Calculations on an interfacial Ge dangling bond (Si₂Ge back-bonds) at SiO2 on unstrained Si0.75Ge0.25(001) (1.4 Å into the Si0.75Ge0.25 from interface 1, total charge 0, reaction: Ge• + HF → Ge-F + H) with RPBE (remark: one path at one site in one model; the released atom ends up bonded, not free; not checked against measurements) yield an energy of the initial state with respect to the neutral dangling bond plus free HF of 0.47 eV, an energy of the transition state with respect to the neutral dangling bond plus free HF of 1.89 eV and an energy of the final state with respect to the neutral dangling bond plus free HF of 1.07 eV.